Simulation summary

Q: What does rev-vdW-DF2 give for the band of the scissor of SiH2 bonded to Cl and Ge (one mode per cell) at the reacting site after the step SiH2Cl2(g) → SiH2Cl* + Cl* (at two bonded surface atoms (bare Ge and bare Ge)) on otherwise H-passivated (110) surface of Si (1.3 nm² cell) (remark: not checked against measurements; the product may have lower forms)?
A: The infrared intensity per cell for polarization perpendicular to the surface is 4.3 km/mol.

Q: What does rev-vdW-DF2 give for the band of the O-H stretch of hydrogen-bonded OH bonded to Si (the higher in wavenumber of 2 such; one mode per cell) at the reacting site before the step O-H* + O-SiCl3* → (O)2SiCl2* + HCl (earlier: SiCl4 binds at O-H and loses Cl as HCl) on amorphous SiO2 with 4.1 OH per nm² (1.5 nm² cell) (remark: not checked against measurements; one small patch, and a learned potential made the glass)?
A: The infrared intensity per cell for polarization perpendicular to the surface is 31 km/mol.